Calculated properties

rev-vdW-DF2 run on an adlayer of atomic O on Al/Cu-terminated θ-CuAl2(101), 1.41 nm² cell (remark: not checked against measurements; lies above a mixture of thinner and denser layers in rev-vdW-DF2) finished: mean formation energy per adsorbate (2.1 per nm², against O2(g)) = -4.16 eV, mean formation energy per adsorbate (4.3 per nm², against O2(g)) = -4.10 eV
r2SCAN run on indium arsenide (InAs) [F-43m, No. 216], under uniaxial compression along [111], all other stress components relaxed (remark: past the first instability in r2SCAN) finished: lowest phonon frequency (over a small supercell's wavevectors without the translations, negative if imaginary, at 20% compressive strain) = -0.39 THz
r2SCAN run on In2O3 (Ia-3) with Ti on 1.56% of the In sites (4.8×10²⁰ cm⁻³), periodic array of neutral dopants, site beside 6 O, at the undoped r2SCAN lattice, a competing form, moved to the site beside 6 O, site symmetry -3 (remark: not checked against measurements) finished: energy relative to the preferred form with site symmetry 2 = 0.15 eV, mean nearest-neighbor distance of Ti = 2.007 Å, displacement of Ti from the lattice site = 0.00 Å
binary-encounter-Bethe (BEB) theory on G0W0 levels//ωB97X-D3(BJ) run on gaseous Mo(MeCp)(CO)2(NO), name: dicarbonyl(methylcyclopentadienyl)(nitrosyl)molybdenum (remark: not checked against measurements) finished: total electron-impact ionization cross section at 8 eV = 0.0593 Å², total electron-impact ionization cross section at 10 eV = 1.06 Å², total electron-impact ionization cross section at 12 eV = 2.56 Å², total electron-impact ionization cross section at 15 eV = 4.96 Å², total electron-impact ionization cross section at 20 eV = 10.9 Å², total electron-impact ionization cross section at 30 eV = 19.9 Å²
r2SCAN+rVV10 run on hexagonal 2H-MoTe2 (P63/mmc) with Te sites 1% occupied by Br (2.6×10²⁰ dopants/cm³), bulk layered crystal, periodic array of neutral dopants, at the undoped r2SCAN+rVV10 lattice, site symmetry m (remark: not checked against measurements; another form is close in energy, and other methods may prefer it) finished: mean linear lattice strain if the cell were freed = -0.009 %, lattice strain along c if the cell were freed = -0.045 %, lattice strain perpendicular to c if the cell were freed = 0.009 %, linear lattice strain per dopant density = -0.34 Å³, calculated change in the band gap from the dopants' lattice strain alone = -0.003 eV
PBEsol at r2SCAN's lattice run on alpha-gallium nitride, Ga interstitial paired with P on the N site, charge +3, Cs symmetry, local vibrational mode: the highest of 3, mainly a stretch of Ga-P, in a phonon gap (remark: its lab check passed, but had no case like this) finished: harmonic wavenumber = 439 cm-1
PBEsol on r2SCAN geometries run on ScAl [Pm-3m, No. 221], vacancy-mediated Cr diffusion, substitutional on the Al site, paired with V_Al (remark: the same calculation in r2SCAN missed its lab check; the whole cell distorts, so it may depend on the cell's size; an upper bound) finished: activation energy of diffusion at a fixed vacancy concentration = 2.74 eV
DD-PBE0 on HSE06 geometries run on zirconium silicate (ZrSiO4) [I4_1/amd, No. 141], H at an interstitial site paired with an O vacancy, charge 0, spin 1/2, about Cs symmetry, nucleus: Si with 4 O at 1.63 Å, 3.62 Å from the atom with the most spin (remark: this charge is never the stable one; the isotropic part lacks core polarization) finished: isotropic ²⁹Si hyperfine coupling a = -33.3 MHz, axial ²⁹Si hyperfine coupling b (A∥ = a + 2b) = -0.83 MHz
r2SCAN run on substitutional S replacing the dangling-bond N of the Ga3 back-bonded site near a SiO2–polar GaN interface, 1.1 Å deep in GaN, interface 2, N-face (000-1) GaN/SiO2 (remark: one site in one model; the defect moves or rebonds away from this site; the same calculation in HSE06 missed its lab check) finished: transition level above valence band of GaN (+2/0) = 0.39 eV
ωB97M-V/SMD//B3LYP-D4 run on cleavage of the V–O bond by aqueous HF2⁻ in the VO(OH)2-OVO(OH)2 cluster model of V2O5, 3 additional explicit waters, etchant concentration 1 mol/L, via initial coordination of the entering group to the metal (remark: this method missed its lab check; includes the metal's uptake of water; the metal may hold too few waters; forms with a further bridge, which can be much lower, were left out) finished: electronic energy of the first transition state relative to the separated reactants (V-F forms and H transfer) = -51.7 kJ/mol, electronic energy of the second intermediate relative to the separated reactants (with the bond whole and a new group other than water on the metal) = -90.7 kJ/mol, electronic energy of the third transition state relative to the separated reactants (H transfer) = -68.5 kJ/mol
HSE06 run on zinc-blende gallium arsenide, H at an interstitial site paired with N on the As site, net magnetization 0 μB (q = +1), 1 μB (q = 0) (remark: such barriers missed their lab check, and real ones can be far lower) finished: classical capture barrier from the configuration-coordinate curves (electron capture at charge +1) = 0.00 eV, Marcus capture barrier (electron capture at charge +1) = 0.00 eV, classical capture barrier from the configuration-coordinate curves (hole capture at charge 0) = 0.26 eV, Marcus capture barrier (hole capture at charge 0) = 0.24 eV
HSE06 on r2SCAN geometries run on a-In–Ga–Zn–O with cation ratio In:Ga:Zn = 2:1:2, In atom (neighbours O at 2.03, 2.07, 2.08 and 2.11 Å; nearest metal Ga at 3.32 Å; 2.54 Å from the defect) at interstitial H (charge +1; as a hydroxyl; nearest metals In at 2.5 Å, In at 2.5 Å, In at 2.7 Å, Zn at 3.0 Å and In at 3.3 Å) (remark: such values missed their lab check, which had only other elements; a learned potential made the glass) finished: quadrupole coupling C_Q of ¹¹⁵In = 234 MHz, field-gradient asymmetry η = 0.37
PBEsol on HSE06 geometries run on monoclinic zirconia [P2_1/c, No. 14], Cr on the Zr site, charge 0, spin 1, about C1 symmetry, nucleus: O with 3 Zr at 2.06 to 2.15 Å, 2.8 Å from the atom with the most spin finished: isotropic ¹⁷O hyperfine coupling a = -2.83 MHz, axial ¹⁷O hyperfine coupling b (A∥ = a + 2b) = -1.15 MHz, quadrupole coupling eQVzz/h of ¹⁷O = 1.76 MHz, net spin on the atom (in its Voronoi cell) = 0.011 electrons
HSE06 run on sinoite (disilicon dinitride oxide), N on the O site paired with N on the O site, charge +1, spin 1/2, about Cs symmetry, nucleus: Si with 4 N at 1.69 to 1.84 Å, 1.84 Å from the atom with the most spin, mean of 2 alike (remark: the isotropic part lacks core polarization) finished: isotropic ²⁹Si hyperfine coupling a = 15.7 MHz, axial ²⁹Si hyperfine coupling b (A∥ = a + 2b) = 0.56 MHz
ωB97M-V/SMD//B3LYP-D4 run on the aqueous cleavage of the Si-N bond of Si(NH2)3-NH2 (a cluster model of silicon nitride) by F⁻, no further explicit waters, etchant at 1 mol/L, associative path (remark: this method missed its lab check; with so few waters the barrier may be far off; ωB97M-V's Si-N barriers are far below those from measured etch rates) finished: gas-phase electronic part of the Gibbs energy barrier at 25 °C = -51.8 kJ/mol, continuum solvation part of the Gibbs energy barrier at 25 °C = 143.6 kJ/mol, zero-point part of the Gibbs energy barrier at 25 °C = -7.4 kJ/mol, thermal enthalpy part of the Gibbs energy barrier at 25 °C = 2.3 kJ/mol, entropic (-TΔS) part of the Gibbs energy barrier at 25 °C = 17.1 kJ/mol
r2SCAN run on O-site N with added H close to the a-Al2O3/a-InGaZnO4 interface, 2.7 Å deep in a-Al2O3, measured from interface 1 (remark: one site in one model; includes a wider rearrangement of the stack; an unsure charge correction; its depth differs with its charge; the passivant doesn't stay bonded at the defect; not checked against measurements) finished: binding energy (positive if bound) relative to interstitial H 5.2 Å into the amorphous Al2O3 (Fermi level at mid-gap of amorphous InGaZnO4) = 0.40 eV